Calculated properties

Task: estimate the LAK on r²SCAN geometries result for a Ga atom (bonded to 5 O; 3.47 Å from the defect) at an O vacancy (charge 0; the missing O was bonded to 2 In and 1 Ga; nearest metals Ga at 1.6 Å, In at 2.0 Å, In at 2.6 Å, In at 3.1 Å and In at 3.4 Å) in a-InGaO (In:Ga = 2:1) (remark: such values missed their lab check; a learned potential made the glass).
Answer: ⁷¹Ga QCC (C_Q) -10.1 MHz